Formula & Space group & Functional & Average Bader volume of Na [Å³] & Average Bader volume of Mg [Å³] & Average Bader volume of Mn [Å³] & Average Bader volume of O [Å³] \\
\hline
NaMgMn$_2$O$_4$ & P$\bar{1}$ & r2SCAN+U & 6.9 & 4.7 & 9.0 & 13.3 \\